Simulation summary

Si–C bond cleavage in the SiC or SiCO cluster model SiF<sub>3</sub>-CH<sub>2</sub>Si(OH)<sub>3</sub> by HF<sub>2</sub>⁻ in aqueous solution, 3 added explicit waters, c(etchant) = 1 mol/L, along the associative path / r²SCAN-D4/SMD//B3LYP-D4 (remark: this method missed its lab check) / Gibbs energy of the reactant complex relative to the separated reactants (25 °C): -0.3 kJ/mol / Gibbs energy of the first transition state relative to the separated reactants (Si-F forms and H transfer, 25 °C): 8.6 kJ/mol / Gibbs energy of the first intermediate relative to the separated reactants (adduct, 25 °C): -16.8 kJ/mol / Gibbs energy of the second transition state relative to the separated reactants (Si-F forms and H transfer, 25 °C): 19.4 kJ/mol / Gibbs energy of the second intermediate relative to the separated reactants (adduct, 25 °C): 3.0 kJ/mol / Gibbs energy of the third transition state relative to the separated reactants (Si-C breaks and 3 H transfers, 25 °C): 76.0 kJ/mol
Zn-Te bond-breaking step in wet etching of ZnTe (modeled by the Zn(OH)(H<sub>2</sub>O)<sub>2</sub>-TeH cluster) by liquid water, +3 explicit H2O, pure H2O, hydrolysis / ωB97M-V/C-PCM//B3LYP-D4 (remark: this method missed its lab check; includes the metal's uptake of water; the metal may hold too few waters) / Gibbs energy of the reactant complex relative to the separated reactants (25 °C): -18.4 kJ/mol / Gibbs energy of the product complex relative to the separated reactants (25 °C): 29.1 kJ/mol
breaking of the In–O bond in the In<sub>2</sub>O<sub>3</sub> model compound In(OH)<sub>2</sub>(H<sub>2</sub>O)-OIn(OH)<sub>2</sub>(H<sub>2</sub>O) by the HO<sub>2</sub>⁻ ion (its O–O bond remaining unbroken) under aqueous conditions, 3 extra explicit H2O, [etchant] = 1 M, incoming ligand coordinates to the metal first / ωB97M-V/SMD//B3LYP-D4 (remark: this method missed its lab check; includes the metal's uptake of water; the metal may hold too few waters; forms with a further bridge, which can be much lower, were left out) / Gibbs energy of the reactant complex relative to the separated reactants (25 °C): -80.4 kJ/mol / Gibbs energy of the first transition state relative to the separated reactants (In-O forms, 25 °C): -61.6 kJ/mol / Gibbs energy of the first intermediate relative to the separated reactants (with the bond whole and a new group other than water on the metal, 25 °C): -70.3 kJ/mol / Gibbs energy of the third transition state relative to the separated reactants (In-O breaks, 25 °C): -43.0 kJ/mol / Gibbs energy of the product complex relative to the separated reactants (25 °C): -50.0 kJ/mol
Si-O bond breaking by H<sub>3</sub>PO<sub>4</sub> in the water-solvated Si(CH<sub>3</sub>)(OH)<sub>2</sub>-OSiH<sub>3</sub> cluster model of a low-permittivity organosilicate, no extra explicit waters, [etchant] = 1 mol/L, direct path with no adduct formed / r²SCAN-D4/SMD//B3LYP-D4 (remark: this method missed its lab check) / Gibbs energy of the reactant complex relative to the separated reactants (25 °C): 4.5 kJ/mol / Gibbs energy of the transition state relative to the separated reactants (Si-O forms, Si-O breaks and H transfer, 25 °C): 97.7 kJ/mol / Gibbs energy of the product complex relative to the separated reactants (25 °C): 13.8 kJ/mol